1. clean (100) surface of TiN, reaction RuO4 → RuO3* + O* (dissociative adsorption), 1.16 nm² cell: rev-vdW-DF2//r2SCAN+rVV10 (remark: not checked against measurements) reaction energy at the most stable site found, from separated reactants to product -6.48 eV
2. hydrolysis of the Ta–O bond in the Ta2O5 cluster model TaO(OH)2-OTaO(OH)2 by H2O in aqueous solution, 3 further explicit waters, in pure water, hydrolysis: ωB97M-V/SMD//B3LYP-D4 (remark: this method missed its lab check; the metal has fewer neighbors than in many solids, so may react far more easily than its film; the metal may hold too few waters; ωB97M-V's barriers on metals are below measured ones; forms with a further bridge, which can be much lower, were left out) maximum Gibbs energy rise from the reactants or any minimum to a later transition state at 25 °C 62.4 kJ/mol, log10 of the Eyring rate constant per bond (s⁻¹) in pure water at 25 °C 1.9
3. diamond cubic Si (Fd-3m), Te on Si's site, charge +1, spin 1/2, about Td symmetry, nucleus: Si with 3 Si at 2.34 Å and 1 Te at 2.65 Å, with the most spin, mean of 4 alike: hybrid DFT (HSE06) (remark: probably depends on the cell's size; sensitive to the k-mesh) spin density integrated over the atom's Voronoi cell 0.087 electrons, PAW-sphere s spin population of the atom 0.002 electrons, p-orbital spin population in the atom's PAW sphere 0.029 electrons
4. cubic platinum (Fm-3m), Ge_Pt at the unstable stacking fault along the 1/6[11-2] slip path on (111): DFT (r2SCAN) Q_Bader(Ge), site nearest the fault plane 0.81 e, nearest-neighbor distance of Ge on the site nearest the fault plane 2.7 Å, Q_Bader(Ge), far from the fault 0.83 e, Ge nearest-neighbour distance far from the fault plane 2.75 Å, defect relaxation volume away from the fault, in the bulk-like region -0.7 Å³
5. aqueous [Al(C2H4NO2)(H2O)4]²⁺, octahedral, singlet, ligand bound by 1 O on N and 1 carbonyl O, protonated at amide N; ligand, in any protonation state: acetohydroxamate: B3LYP-D4/C-PCM with no outer waters maximum harmonic vibrational wavenumber 3804 1/cm
6. N_O in amorphous Ga-Zn oxide (Ga:Zn = 1:1), at an O site originally bonded to Ga at 1.89 Å, Zn at 1.94 Å, Zn at 1.97 Å, Zn at 2.05 Å: DFT (r2SCAN) (remark: a learned potential made the glass; not checked against measurements, and a related check on crystals missed; one site in one model) trap level E_t − E_v (+/-) 0.42 eV
7. clean Ru(0001) surface, reaction OctSH → C8H17S* + H* (by S-H scission; OctSH = 1-octanethiol), 1.57 nm² cell, gas at 10 Pa: transition-state theory on optB88-vdW//r2SCAN+rVV10 (remark: r2SCAN+rVV10 missed its lab check on sticking probabilities; an upper limit; no saddle was found) log10 of the reaction probability at 250 °C 0.0
8. H3O⁺-mediated Si–N hydrolysis in the SiN_x cluster model Si(NH2)2F-NHSiH3 in aqueous acid, 6 further explicit waters, etchant at 1 mol/L, an alternative to the lowest path found, associative path: LC-ωPBE-D3(BJ)/SMD//B3LYP-D4 (remark: this method missed its lab check; ωB97M-V's Si-N barriers are far below those from measured etch rates) maximum Gibbs energy rise from the reactants or any minimum to a later transition state at 25 °C 30.9 kJ/mol
9. tetragonal InNi2La2 (P4/mbm), r2SCAN structure: HSE06 + Boltzmann transport with a constant mean free path (remark: the same calculation in r2SCAN missed its lab check; the mean Hall coefficient's sign depends on the scattering that is assumed) single-band carrier concentration at 295 K from the absolute value of the mean R_H 2.72 ×10²² cm⁻³, carrier Hall mobility normalised to a mean free path of 1 nm at 295 K 1.37 cm² V⁻¹ s⁻¹
10. In-Ga-Zn oxide (amorphous, 5:1:6 metal atomic ratio), O atom (of a hydroxyl; neighbours Ga at 2.05 Å (which has 5 O), Zn at 2.12 Å (5 O), In at 2.22 Å (5 O); H at 0.984 Å; 0.98 Å from the defect) at interstitial H (charge +1; as a hydroxyl; nearest metals Zn at 2.6 Å, Ga at 2.7 Å, Zn at 2.8 Å, Zn at 2.8 Å and In at 2.9 Å): HSE06 ΔSCF on r2SCAN geometries (remark: a learned potential made the glass; without the cell's charged background, about 0.2 eV higher per unit of positive charge) O 1s core-level shift (CLS) from the mean O binding energy in the pristine film 2.14 eV
11. (100)-(2×1) Si0.5Ge0.5 with a single H on each dimer atom, after trading 6.5 H per nm² for Br, removal of one surface atom as GeBr(g), 1.23 nm² cell: RPBE//r2SCAN+rVV10 (remark: not checked against measurements; an upper bound; one random arrangement of the alloy) energy of removal at the most favourable site found, using surface ligands where any are needed 3.58 eV
12. single Zn atom on Se-deficient freestanding monolayer 1T-PtSe2, with a closest pair of Se atoms removed from the top and bottom surfaces, where it lands, in a periodic sheet of 46 atoms: r2SCAN+rVV10 HOMO energy relative to the vacuum level on the atom's side -5.25 eV, lowest unoccupied level relative to vacuum on the atom side -4.87 eV
13. bulk MgCl2 (R-3m), etch reaction MgCl2(s) + en(g) → MgCl2(en)(g) (en = ethylenediamine): RPBE//r2SCAN+rVV10 (remark: only r2SCAN+rVV10 has a lab check's verdict) ΔE_rxn per atom removed (overall reaction) -0.24 eV
14. SiFI2* on mixed Ru/Si-terminated RuSi(110) (CsCl structure): optB88-vdW//rev-vdW-DF2 (remark: the same calculation in rev-vdW-DF2 missed its lab check) ΔE_form (ref. HF(g), SiH4(g), HI(g), H2(g)) -4.75 eV
15. pair of neutral Se and Rh atoms in vacuum, lowest electronic state found, classical scattering by the repulsive part of the potential, by centre-of-mass energy: scalar-relativistic r2SCAN (remark: not checked against measurements) σ_m at 100 eV 4.41 Å², σ_m at 300 eV 2.90 Å², σ_m at 1000 eV 1.59 Å², σ_m at 3000 eV 0.837 Å²
16. In-Ga-Zn oxide (amorphous, 4:2:3 metal atomic ratio), O atom (bonded to 1 In and 2 Ga at 1.84 to 2.31 Å), defect-free, quenched sample 2: r2SCAN with semicore states (remark: such values missed their lab check; a learned potential made the glass) ¹⁷O quadrupole coupling constant (C_Q) 5.77 MHz
17. low-density non-crystalline InGaZnO4 (mass density 5.53 g/cm³), Ga atom (neighbours O at 1.84, 1.86, 1.88 and 1.88 Å; nearest metal In at 3.06 Å; 2.42 Å from the defect) at an O vacancy holding two H (charge +1; as two H on metals; the missing O was bonded to 2 In, 1 Ga and 1 Zn; nearest metals Ga at 1.7 Å, Zn at 2.0 Å, In at 2.6 Å, In at 2.9 Å and Ga at 3.1 Å): DFT (r2SCAN) (remark: a learned potential made the glass; the structure isn't a minimum in HSE06; this form is never the stable one in HSE06) integrated s spin density within the atom's PAW sphere -0.003 electrons, p-orbital spin population in the atom's PAW sphere -0.004 electrons, n_d↑ − n_d↓ in the atom's PAW sphere 0.000 electrons
18. amorphous TiSi2O6, one H2 molecule, at one cell's bottleneck, in a ring of 3 Ti, 4 Si and 7 O atoms, centred 2.05 Å from the nearest atom of the undisturbed glass, closest contact H to O 2.15 Å: rev-vdW-DF2 on r2SCAN+rVV10 geometries (remark: not checked against measurements; a learned potential made the glass) E_a for permeation (highest transition state on the easiest route through the glass vs. the free gas) 0.39 eV, overall diffusion barrier along the optimal minimum-energy path (MEP) through the glass, referenced to the lowest-energy site 0.52 eV
19. V-doped 2H-WS2 (P63/mmc) with 4.17% of W sites substituted (7.7×10²⁰ cm⁻³), bulk layered crystal, periodic array of neutral dopants, at the undoped r2SCAN+rVV10 lattice, no spin-orbit coupling: TASK on r2SCAN+rVV10 geometries (remark: not checked against measurements) energy of the conduction valley at 0.25 of the way from K to H relative to the band edge (undoped host) 0.022 eV, change on doping in the energy of the conduction valley at 0.25 of the way from K to H relative to the band edge -0.024 eV
20. fluorosilicate glass (SiOF) with 7% F (modelled as Si36F8O68), reaction Si-F + HBr → Si-Br + HF of one molecule with one Si-F bond, at one 1.57 Å bond picked as typical, with the attacked Si bonded to 1 F and 3 O, and the leaving F to 1 Si: rev-vdW-DF2 on r2SCAN+rVV10 geometries (remark: barely checked against measurements; the glass is a bond-switching model; probably about 0.2 eV too low, to judge by coupled cluster on molecules) saddle-point energy (isolated molecule + pristine glass taken as zero) 1.60 eV, reaction barrier measured from the molecule's most stable state beside the bond 1.96 eV
21. amorphous In-Ga-O with In:Ga = 1:1, O atom (bonded to 2 In and 1 Ga at 1.83 to 2.20 Å), defect-free, quenched sample 2: HSE06 on r2SCAN geometries (remark: such values missed their lab check; a learned potential made the glass) ¹⁷O quadrupole coupling constant (C_Q) 5.00 MHz
22. ZrO2(-111) (monoclinic, hydroxylated, bridging OH at 4.5 nm⁻²), O atom (in C3H5O2; bonded to C; accepting 2 H bonds from O) of reacted EtCOOH (split into C3H5O2 (on Zr) and H (on O)), coverage 0.75 per nm²: r2SCAN+rVV10 (remark: other products may be lower) d(O–C) 1.25 Å, min. accepted H-bond length (H···A, donor O) 1.58 Å, vertical position with respect to the top non-H surface atom prior to adsorption 1.5 Å
23. gaseous MoF2⁻, sextet, anion of: molybdenum difluoride: ωB97M-V//ωB97X-D3(BJ) (remark: the doublet is spin-contaminated, so the true gap may differ much; a ground state's spin is unsure) ΔE_el(S = 5/2 → S = 1/2) 0.53 eV
24. one Ru adatom on the Cu(100) surface biaxially compressed by 1.5%: r2SCAN+rVV10 (remark: this method missed its lab check on metal adatoms) E_ads (vs. isolated atom, negative = bound) -3.835 eV